First-principles data

## Mg2Tl in #189
rVV10+SOC results
cell volume per atom: 23.9 Å3/atom

## Mg2Cd3Se2Te3 (0 1 0) surface in #8, t_film = 8.9 Å
HSE06 hybrid DFT results
EA: 3.50 eV

## GaAlIn4P3Sb3 in #25
TM results
remark: doubtful: the gap is so narrow that the bands may be crossed or inverted
calculated energy gap: 0.07 eV

## V2TiMoO8 in #35, F dopant on an O site (site 3 of 4), site fraction 1/16
r2SCAN meta-GGA results
substitution energy E_sub: -1.04 eV

## Ba4ZnO (0 0 1) surface in #63, t_film = 10.7 Å
MS-PBEl results
density of states within about 0.2 eV of the Fermi energy: 1.002 states/eV per atom

## ScSb5Se3Te6 in #8, nanosheet, 1L
rVV10 results
remark: doubtful
VBM depth below vacuum: 5.36 eV

## Ca2IrNi4Sb3 in #21, Ag dopant on a Ni site (site 3 of 3), site fraction 1/12
r2SCAN meta-GGA results
substitution energy E_sub: 0.82 eV

## ordered Zr0.75Ti0.25N in #139, O dopant on a N site (next to 1 Ti and 5 Zr), site fraction 1/16
HSE06 hybrid DFT results
density of states within about 0.4 eV of the Fermi energy: 0.325 states/eV per atom